With PBE0-D3(BJ)/SMD//B3LYP-D4, we obtain for aqueous HF cleavage of the B-N bond of the B(NH2)2-NHB(NH2)2 cluster, a model of boron nitride (3 added explicit waters, c(etchant) = 1 mol/L, along the associative path) (remark: this method missed its lab check; probably overstates the barrier, as another protonated group would leave first) a largest free energy barrier at 25 °C measured from the reactants or any preceding minimum of 42.2 kJ mol⁻¹ and a decadic logarithm of the Eyring–Polanyi rate per bond in s⁻¹ at 25 °C with etchant at 1 mol dm⁻³ of 5.4.
Calculations on N_O near the SiO2/GaN polar-face interfaces (GaN(000-1) N-face/amorphous SiO2, interface 2, 2.0 Å into the SiO2, site with 1 Ga + 1 Si nearest neighbours) with HSE06 (remark: one site in one model; this method missed its lab check) yield a 14N isotropic hyperfine interaction at the main spin-bearing atom, charge state +2 of 45.2 MHz.
With r2SCAN + T-matrix and Boltzmann transport, we obtain for a tantalum substitutional on gallium in zinc-blende gallium antimonide (space group F-43m) (neutral charge state, spin moment 2 μB, defect density 1×10²⁰ cm⁻³) (remark: this method missed its lab check; leaves out scattering by the defect's spin or reorientation) a reduction in lattice thermal conductivity at 300 K of 48 % and an additional thermal resistivity at 300 K of 26 m K/kW.
Calculations on an O atom (bonded to 1 In, 1 Ga and 2 Zn; 3.44 Å from the defect) at interstitial H (charge +1; as a hydroxyl; nearest metals Zn at 2.5 Å, Zn at 2.5 Å, In at 2.7 Å, In at 2.7 Å and In at 2.7 Å) in a-In–Ga–Zn–O with cation ratio In:Ga:Zn = 1:1:2 with HSE06 on r2SCAN geometries (remark: such values missed their lab check; a learned potential made the glass; includes a lasting rearrangement of the glass) yield a ¹⁷O quadrupole coupling C_Q (eQV_zz/h) of 3.85 MHz.
With ωB97M-V//ωB97X-D3(BJ), we obtain for the gas-phase dissociation TaCl4(hfac)⁻ → TaCl3(hfac)⁻ + Cl (hfac: hexafluoroacetylacetonato) (remark: not checked against measurements) a 0 K dissociation energy of 3.83 eV.
With r2SCAN, we obtain for Li on Y's site in YAl3N4 (space group Cm) (an ordered alloy) an unpaired-electron count n_unp at a net charge of +2 of 0.0, an unpaired-electron count n_unp at a net charge of +1 of 1, an unpaired-electron count n_unp at a net charge of 0 of 0.0, an unpaired-electron count n_unp at a net charge of -1 of 1, an unpaired-electron count n_unp at a net charge of -2 of 0.0 and a local magnetic moment on the Li atom in charge state +1, within its PAW sphere of 0.01 μB.
Calculations on the gas-phase oxidative addition RhCp(CO) + HF → RhHCpF(CO) with transition-state theory with Eckart tunneling on r2SCAN-D4//ωB97X-D3(BJ) (remark: the same calculation in ωB97M-V missed its lab check on rates; may be far slower at low pressure) yield a log10 k at 100 °C (high-pressure limit, k in cm³ molecule⁻¹ s⁻¹) of -10.8, a log10 k at 200 °C (high-pressure limit, k in cm³ molecule⁻¹ s⁻¹) of -11.3, a log10 k at 300 °C (high-pressure limit, k in cm³ molecule⁻¹ s⁻¹) of -11.6 and a log10 k at 400 °C (high-pressure limit, k in cm³ molecule⁻¹ s⁻¹) of -11.8.
With transition-state theory on rev-vdW-DF2//r2SCAN+rVV10, we obtain for the etch step CHF3(g) → CHF2 (on 1 O and 1 Ti) + F (on 1 Ti) (CHF3 breaking its C-F bond) on bare tetragonal SrTiO3(001), TiO2-ended (1.21 nm² cell) (remark: not checked against measurements) a log10 of the rate in s⁻¹ at which a free site reacts over the barrier with the gas at 1 Torr, 25 °C of -13.4, a log10 of the rate in s⁻¹ at which a free site reacts over the barrier with the gas at 1 Torr, 250 °C of -7.1, a log10 of the rate in s⁻¹ at which a free site reacts over the barrier with the gas at 1 Torr, 600 °C of -3.6, a log10(k/s⁻¹) from the adsorbed state at 25 °C of -9.0, a log10(k/s⁻¹) from the adsorbed state at 250 °C of 0.1 and a log10(k/s⁻¹) from the adsorbed state at 600 °C of 5.0.
Calculations on O-vacancy defect near the interface of an amorphous HfO2 film on amorphous Al2O3 (d = 1.9 Å from interface 1 into a-HfO2, local coordination 3 × Hf) with HSE06 (remark: one site in one model) yield a total spin magnetic moment (q = -1) of 1 μB, a shortest Hf···Hf separation across the vacancy, charge state -1 of 3.42 Å and a Hirshfeld spin moment of the Hf atom carrying the most spin, charge state -1 of 0.30 μB.
With r2SCAN, we obtain for a tantalum substitutional on zirconium in PZO (PbZrO3) (space group Pbam) (remark: the spin is unsure) an unpaired-electron count n_unp at a net charge of +1 of 0.0 and an unpaired-electron count n_unp at a net charge of -3 of 0.0.
Calculations on O-site N with added H close to the a-Al2O3/a-InGaZnO4 interface (distance from interface 2 into the amorphous InGaZnO4: 0.6 Å) with HSE06 (remark: one site in one model; a metastable level; the glass itself may hold the carrier; the passivant doesn't stay bonded at the defect; includes a wider rearrangement of the stack; an unsure charge correction; this method missed its lab check) yield a defect level (+6/+5) above EV of a-InGaZnO4 of 1.98 eV, a defect level (+4/+3) above EV of a-InGaZnO4 of 2.26 eV and a defect level (+3/+2) above EV of a-InGaZnO4 of 0.90 eV.
With r2SCAN+rVV10, we obtain for the band of the bend of CH bonded to two C and Hf (the 5th highest in wavenumber of 6 such; 2 modes per cell) at the reacting site after the step HfCp(NMe2)3 → Hf(C5H5)(NMe2)2* + NMe2* on pristine Si(100) in the p(2×2) asymmetric-dimer structure (1.2 nm² surface cell) (remark: not checked against measurements; the product may have lower forms) an IIR per cell (E ⊥ surface) of 0.4 km/mol.